* AlB7N8 (Cm), at 1 GPa: PBE+D3(BJ) conduction-band effective mass 1.93 mₑ
* lanthanum yttrium oxide (P3m1), -1% uniaxial strain along [0001]: PBEsol (remark: doubtful) conduction-band effective mass 1.88 mₑ
* O5PbS2 (P21/c): PBEsol (remark: doubtful) conduction-band effective mass 1.57 mₑ
* FeGaO6Sb2 (R3): WC conduction-band effective mass 6.29 mₑ
* CdMgO6Sn2 (R3): PBE+D3 conduction-band effective mass 0.22 mₑ
* Cu2O2Pb (C2/c), +2.25% shear strain between [001] and [010]: PW91 conduction-band effective mass 0.41 mₑ
* Li2TaNbO6 (R-3), +1% uniaxial strain along [1-100]: PBEsol (remark: doubtful) conduction-band effective mass 0.60 mₑ
* mercury indium selenide (Aem2): PBEsol (remark: doubtful: the gap is so narrow that the bands may be inverted) conduction-band effective mass 0.05 mₑ